Relaxed structures from a DFT study of an ordered monolayer of the sulfonic acid C12H26O3S (R-SO3H → RSO3* + H*, R = dodecyl, H* on a surface anion) on bare rutile GeO2(110)

They can include metastable forms, forms that only their symmetry keeps from distorting, and reference structures, such as a clean host or a free molecule. Many lattices were held, and may come from another functional. Learned potentials proposed many of the starting structures, and made any amorphous part.

A slab (24 C, 24 Ge, 52 H, 54 O and 2 S atoms), relaxed in rev-vdW-DF2 with the first 36 atoms held:
156
Lattice="-8.2938 1.6804 0 1.3176 -6.7217 0 0 0 48" pbc="T T F"
O -0.506 -4.201 1
O -6.474 -0.84 1
O -4.149 0.84 1
Ge -1.668 -5.041 2.066
Ge 0.657 -3.361 2.066
Ge -5.311 0 2.066
O -5.138 -5.138 2.163
O -2.813 -3.458 2.163
O -6.492 -3.265 2.162
O -0.488 -1.777 2.163
O -4.167 -1.585 2.162
O -1.841 0.096 2.162
Ge -4.652 -3.361 2.459
Ge -2.327 -1.681 2.459
Ge -0.002 0 2.459
O -0.506 -4.202 3.44
O -6.474 -0.841 3.44
O -4.149 0.84 3.44
O -4.653 -3.361 4.256
O -2.328 -1.681 4.256
O -0.002 0 4.256
Ge -0.506 -4.202 5.282
Ge -6.475 -0.841 5.282
Ge -4.149 0.84 5.282
O -0.955 -6.03 5.391
O -2.383 -4.053 5.39
O -6.923 -2.669 5.391
O -0.058 -2.373 5.39
O -4.598 -0.989 5.391
O -6.026 0.988 5.39
Ge -5.816 -4.201 5.512
Ge -3.49 -2.521 5.512
Ge -1.165 -0.841 5.512
O -4.653 -3.361 6.677
O -2.328 -1.681 6.677
O -0.002 -0.001 6.677
O -0.498 -4.209 7.309
O -6.474 -0.856 7.298
O -4.139 0.834 7.299
Ge -1.658 -5.04 8.529
Ge 0.65 -3.369 8.533
Ge -5.308 -0.009 8.496
O -5.108 -5.184 8.581
O -2.784 -3.508 8.55
Ge -4.645 -3.368 8.634
O -6.517 -3.233 8.609
O -0.45 -1.82 8.55
Ge -2.321 -1.691 8.621
O -4.196 -1.55 8.58
Ge -0.002 -0.009 8.636
O -1.867 0.134 8.584
O -2.836 -5.876 9.759
O -0.516 -4.193 9.803
O -6.48 -0.832 9.76
O -4.605 -3.387 10.544
O -2.281 -1.735 10.483
O -0.001 -0.04 10.549
O -4.587 -1.012 11.615
Ge -4.12 0.788 11.643
O -0.951 -6.042 11.735
Ge -5.801 -4.21 11.72
O -6.903 -2.685 11.714
Ge -6.446 -0.881 11.654
Ge -0.499 -4.217 11.784
O -2.381 -4.127 11.821
Ge -3.414 -2.515 11.796
O 0.001 -2.402 11.789
Ge -1.183 -0.894 11.803
O -6.002 0.962 11.761
O 1.306 -6.671 12.994
O -4.668 -3.312 12.998
O -2.305 -1.692 12.963
O -0.359 -4.308 13.687
O -6.281 -0.919 13.688
H -4.267 -3.822 13.751
O -4.253 0.493 13.768
H -7.834 1.323 13.779
S -5.544 0.156 14.443
O -5.078 -5.396 14.696
O -2.489 -3.753 14.863
S -1.045 -3.84 14.981
H -0.939 -6.13 15.423
O -0.366 -2.67 15.517
H -3.298 -1.447 15.672
H -6.84 -3.655 15.84
H -4.672 -2.549 15.772
C -0.706 -5.247 16.041
C -5.2 -0.475 16.068
C -4.237 -1.639 16.215
H -6.215 -0.703 16.441
C 0.692 -5.323 16.639
H -4.839 0.43 16.589
H -1.46 -5.164 16.841
H -0.62 -0.752 16.84
H -7.419 -2.743 17.256
C 0.793 -6.589 17.495
H -3.306 -3.901 17.482
H -1.995 -2.715 17.505
H -5.34 -4.973 17.647
C -3.965 -1.865 17.711
C -2.956 -2.978 17.982
H -4.918 -2.091 18.227
H -3.591 -0.922 18.159
H -1.386 0.103 18.191
C -6.219 -5.028 18.317
H -7.549 -0.465 18.417
H -6.136 -4.166 19.011
C -7.507 0.392 19.12
H -2.036 -5.285 19.151
H -0.738 -4.084 19.235
C -2.728 -3.263 19.466
H -5.364 0.315 19.453
C -1.704 -4.376 19.692
H -0.138 -1.356 19.727
H -3.686 -3.541 19.946
H -2.384 -2.34 19.975
C -6.299 0.239 20.042
H -6.319 -1.922 20.094
C -6.31 -1.079 20.815
H -2.113 -0.028 20.769
H -6.277 1.084 20.759
H 0.506 -5.562 20.931
C -1.484 -4.737 21.16
H -4.182 -1.153 21.209
C -0.471 -5.866 21.355
H -7.256 -1.159 21.384
H -2.451 -5.031 21.612
H -1.146 -3.84 21.715
H -5.126 -3.409 21.772
C -5.13 -1.249 21.771
H -0.912 -1.56 22.421
C -5.15 -2.585 22.513
H -5.135 -0.421 22.507
H -7.909 1.307 22.613
C -0.29 -6.272 22.817
H -3.034 -2.644 22.964
C -0.599 -0.68 23.018
H -6.111 -2.69 23.052
H -2.586 0.145 23.235
H 0.031 -5.391 23.405
H -3.995 -4.92 23.445
C -3.996 -2.763 23.498
H 0.3 -3.107 24.092
C -4.017 -4.117 24.207
H -4.03 -1.952 24.253
H -6.711 -0.221 24.345
C -0.442 -1.095 24.481
H -4.979 -4.231 24.74
H -1.889 -4.222 24.674
C -7.715 -0.534 24.678
H -1.424 -1.413 24.873
H -0.147 -0.212 25.078
C -2.861 -4.31 25.187
H -2.896 -5.3 25.668
H -7.64 -0.838 25.734
H -2.887 -3.549 25.984

A slab (12 C, 16 Ge, 26 H, 35 O and 1 S atoms), relaxed in rev-vdW-DF2 with the first 24 atoms held:
90
Lattice="4.6508 3.3609 0 -3.643 5.0413 0 0 0 48" pbc="T T F"
O 0.502 4.201 1
O 2.828 5.882 1
Ge -0.661 3.361 2.066
Ge 1.665 5.041 2.066
O 0.484 1.776 2.162
O 2.809 3.457 2.162
O -1.805 4.944 2.163
O 0.52 6.625 2.163
Ge 2.324 1.68 2.459
Ge 4.649 3.361 2.459
O 0.502 4.2 3.44
O 2.827 5.881 3.44
O 2.323 1.68 4.256
O 4.649 3.361 4.256
Ge 0.501 4.2 5.282
Ge 2.827 5.881 5.282
O 0.053 2.372 5.391
O 2.378 4.053 5.391
O -1.375 4.349 5.39
O 0.95 6.029 5.39
Ge 1.161 0.84 5.512
Ge 3.486 2.52 5.512
O 2.323 1.68 6.677
O 4.649 3.36 6.677
O 0.505 4.202 7.299
O 2.823 5.879 7.295
Ge -0.661 3.361 8.502
Ge 1.663 5.04 8.517
Ge 2.32 1.679 8.621
O 0.448 1.814 8.568
O 2.785 3.502 8.585
O -1.78 4.899 8.568
O 0.553 6.587 8.584
Ge 0.001 0 8.657
O -1.814 2.529 9.758
O 0.491 4.191 9.771
O 2.304 1.674 10.485
O -3.629 5.047 10.584
Ge 2.817 5.889 11.643
O 2.375 4.067 11.68
Ge 0.501 4.206 11.69
O 0.955 6.025 11.666
Ge 1.197 0.874 11.82
O 0.027 2.394 11.803
Ge 3.443 2.489 11.766
O -1.367 4.328 11.803
O 2.337 1.691 12.971
O 1.014 8.356 13.053
O 0.656 4.325 13.725
O 2.693 5.798 13.657
H 4.209 3.823 13.77
S 1.8 4.92 14.505
H 0.235 6.545 15.108
O 2.601 3.933 15.206
H -2.17 4.263 15.381
C 1.047 6.046 15.664
C -2.58 3.677 16.222
H 0.604 5.4 16.442
H 1.563 1.311 16.626
H -1.731 3.131 16.674
H 4.118 3.314 16.852
C -3.216 4.622 17.247
C -2.32 5.819 17.567
H 1.793 3.502 17.914
H -1.353 5.468 17.981
H -0.29 2.098 18.132
H 1.198 7.429 18.175
C 0.679 1.757 18.548
C 1.553 2.973 18.857
H 2.525 2.631 19.264
H 2.073 5.679 19.284
H -0.052 4.308 19.427
H 0.432 1.231 19.491
C 0.906 3.941 19.845
C 1.792 5.133 20.207
H 2.744 4.764 20.635
H -2.307 4.455 20.677
H 0.636 3.397 20.771
H 0.188 6.477 20.752
C 1.132 6.096 21.191
C -2.634 3.917 21.589
H 1.534 1.599 22.03
H -1.708 3.539 22.064
H 4.042 3.59 22.054
H 0.835 5.539 22.101
C -3.326 4.9 22.534
C 1.203 1.041 22.922
H -1.533 5.743 23.449
H 0.999 7.724 23.444
H 0.676 1.747 23.584

A slab (12 C, 16 Ge, 26 H, 35 O and 1 S atoms), relaxed in rev-vdW-DF2 with the first 24 atoms held:
90
Lattice="-5.9684 3.3609 0 -4.6508 -3.3609 0 0 0 48" pbc="T T F"
O -6.474 -0.84 1
O -4.149 0.84 1
Ge -5.311 0 2.066
Ge -2.986 1.681 2.066
O -4.167 -1.585 2.162
O -8.781 -0.097 2.163
O -1.841 0.096 2.162
O -6.456 1.584 2.163
Ge -2.327 -1.681 2.459
Ge -0.002 0 2.459
O -6.474 -0.841 3.44
O -4.149 0.84 3.44
O -2.328 -1.681 4.256
O -0.002 0 4.256
Ge -6.475 -0.841 5.282
Ge -4.149 0.84 5.282
O -4.598 -0.989 5.391
O -8.351 -0.693 5.39
O -2.272 0.692 5.391
O -6.026 0.988 5.39
Ge -3.49 -2.521 5.512
Ge -1.165 -0.841 5.512
O -2.328 -1.681 6.677
O -0.002 -0.001 6.677
O -6.47 -0.848 7.298
O -4.153 0.848 7.297
Ge -5.31 0 8.505
Ge -2.986 1.68 8.515
O -4.19 -1.54 8.577
O -8.744 -0.135 8.576
Ge -0.001 -0.001 8.621
O -1.878 0.135 8.577
O -6.433 1.539 8.577
Ge -2.327 -1.68 8.659
O -6.46 -0.841 9.764
O -4.162 0.842 9.765
O -5.969 3.358 10.485
O -2.329 -1.683 10.583
Ge -6.461 -0.864 11.66
O -8.333 -0.693 11.688
O -2.284 0.685 11.675
Ge -4.146 0.854 11.671
Ge -3.537 -2.546 11.797
O -4.596 -0.958 11.79
O -6.013 0.953 11.792
Ge -7.091 2.534 11.789
O -0.012 -0.006 12.968
O -2.358 -1.656 13.056
O -6.584 -0.919 13.673
O -3.971 0.959 13.705
H -7.98 1.117 13.77
S -7.701 -1.52 14.505
H -1.471 0.205 15.002
O -8.39 -0.474 15.232
H -3.73 -0.805 15.543
C -2.219 0.727 15.624
H -6.339 -1.975 16.333
C -3.189 -0.229 16.315
H -7.608 1.666 16.674
H -3.944 0.344 16.885
H -3.882 -2.778 16.987
C -2.447 -1.194 17.243
C -3.374 -2.262 17.822
H -1.953 -0.633 18.06
H -7.781 -0.369 18.066
H -5.318 1.787 18.274
H -4.164 -1.781 18.432
C -8.608 0.059 18.667
C -4.865 2.29 19.151
H -3.298 0.825 19.445
H -8.131 0.551 19.537
H -5.495 -0.391 19.641
H -5.712 2.717 19.724
C -4.143 1.259 20.016
C -5.051 0.133 20.511
H -3.466 -1.298 20.853
H -3.683 1.766 20.887
H -5.678 -2.525 21.017
H -5.904 0.569 21.065
C -4.33 -0.875 21.403
C -5.225 -2.015 21.89
H -9.612 -0.1 22.163
H -3.902 -0.347 22.277
H -7.18 2.024 22.381
H -6.073 -1.597 22.467
C -4.485 -3.044 22.747
C -6.707 2.544 23.231
H -4.029 -2.534 23.615
H -6.147 1.795 23.814
H -1.55 -0.432 23.87

A slab (12 C, 16 Ge, 26 H, 35 O and 1 S atoms), relaxed in rev-vdW-DF2 with the first 24 atoms held:
90
Lattice="-5.9684 3.3609 0 -4.6508 -3.3609 0 0 0 48" pbc="T T F"
O -6.474 -0.84 1
O -4.149 0.84 1
Ge -5.311 0 2.066
Ge -2.986 1.681 2.066
O -4.167 -1.585 2.162
O -8.781 -0.097 2.163
O -1.841 0.096 2.162
O -6.456 1.584 2.163
Ge -2.327 -1.681 2.459
Ge -0.002 0 2.459
O -6.474 -0.841 3.44
O -4.149 0.84 3.44
O -2.328 -1.681 4.256
O -0.002 0 4.256
Ge -6.475 -0.841 5.282
Ge -4.149 0.84 5.282
O -4.598 -0.989 5.391
O -8.351 -0.693 5.39
O -2.272 0.692 5.391
O -6.026 0.988 5.39
Ge -3.49 -2.521 5.512
Ge -1.165 -0.841 5.512
O -2.328 -1.681 6.677
O -0.002 -0.001 6.677
O -6.487 -0.825 7.299
O -4.149 0.843 7.301
Ge -7.639 -1.675 8.519
Ge -5.316 0.003 8.507
Ge -2.333 -1.674 8.621
O -4.205 -1.543 8.56
O -8.76 -0.139 8.589
O -1.871 0.148 8.565
O -6.426 1.553 8.591
Ge -4.659 -3.353 8.656
O -6.463 -0.838 9.769
O -4.151 0.822 9.768
O -2.355 -1.648 10.484
O -4.677 -3.327 10.578
O -8.358 -0.681 11.64
Ge -6.496 -0.824 11.681
O -2.288 0.716 11.719
Ge -4.151 0.851 11.665
Ge -3.468 -2.472 11.797
O -4.636 -0.956 11.833
Ge -1.213 -0.857 11.782
O -6.016 0.983 11.763
O -2.326 -1.675 12.967
O -0.018 0.009 13.057
H -5.514 2.714 13.629
O -6.614 -0.98 13.717
O -4.163 1.153 13.682
S -7.74 -1.54 14.547
H -2.259 -0.336 14.781
O -8.348 -0.561 15.41
C -2.437 0.475 15.508
H -1.474 0.82 15.917
H -3.582 -1.975 15.951
H -4.478 0.291 16.251
C -3.451 0.066 16.592
C -3.344 -1.429 16.88
H -8.266 1.662 17.112
H -5.812 2.807 17.205
H -3.286 0.672 17.5
H -5.296 -1.589 17.821
C -4.253 -1.917 18.008
C -10.177 -0.079 18.164
H -9.129 -0.391 18.337
H -6.615 0.748 18.45
H -3.962 -1.437 18.963
H -1.493 -0.327 19.111
C -6.41 2.735 19.285
C -6.325 1.213 19.413
H -5.269 0.922 19.58
H -7.394 -1.342 19.676
H -6.12 3.203 20.246
H -8.246 0.922 20.374
C -7.189 0.633 20.534
C -7.091 -0.889 20.642
H -6.032 -1.179 20.789
H -3.488 -0.084 20.878
H -6.894 1.089 21.499
H -4.347 2.165 21.624
C -7.938 -1.487 21.766
C -3.186 0.351 21.85
H -2.126 0.066 21.989
H -7.628 -1.045 22.734
H -5.096 0.002 22.847
H -3.952 -1.356 22.984
C -4.031 -0.257 22.968
H -3.71 0.115 23.955
